Calculated properties

ordered Sn₀.₇₅Ge₀.₂₅Se₂ in C2
functional: PBEsol+D3(BJ)
electron effective mass m*: 0.17 m0

Sn₂Bi₂STe₄ in P3̄m1
functional: r2SCAN-L
electron effective mass m*: 0.14 m0

KGeP in R3m
functional: PBEsol
electron effective mass m*: 0.31 m0

K2AcSbSe4 in P2/m
functional: mBEEF
remark: doubtful
electron effective mass m*: 0.33 m0